We ran harmonic transition-state theory on optB88-vdW//rev-vdW-DF2 on the reaction MoCp(CO)2(NO)* → MoCp(CO)(NO)* + CO* on Mo(110) precovered with 1.7 (Cp) per nm² (1.75 nm² cell) (remark: the same calculation in rev-vdW-DF2 missed its lab check on clean surfaces' barriers; may be too fast, as any rise to the separated fragments isn't counted) and found that its log10 of the reaction probability per collision from the gas (300 °C, if the layer doesn't block it) is 0.0.